Computed values

CCSD(T)//ωB97X-D3(BJ) run on the gas-phase dissociative electron attachment e⁻ + iPr → CH3CH⁻ + CH3, parent molecule: isopropyl radical (remark: not checked against measurements) finished: thermochemical threshold energy at 0 K = 3.80 eV
r²SCAN-D4//ωB97X-D3(BJ) run on ionizing electron–BCl₃(PH₃) collision producing BCl₃ + PH₃⁺ + 2e in the gas phase (remark: not checked against measurements) finished: thermochemical threshold energy at 0 K = 9.92 eV
PBE0-D3(BJ)//ωB97X-D3(BJ) run on gas-phase dissociative ionization e⁻ + TiCp2Me → TiCp2⁺ + CH3 + 2 e⁻ (remark: not checked against measurements) finished: thermochemical threshold energy at 0 K = 7.80 eV
PBE0-D3(BJ)//ωB97X-D3(BJ) run on the gas-phase dissociative electron attachment e⁻ + PO(OH)2 → PO(OH)⁻ + OH (remark: not checked against measurements) finished: thermochemical threshold energy at 0 K = 2.06 eV